Within r2SCAN, the (110) surface of Li3Mn3Sn2 in Cmmm is found to have a surface energy of 0.87 J/m2.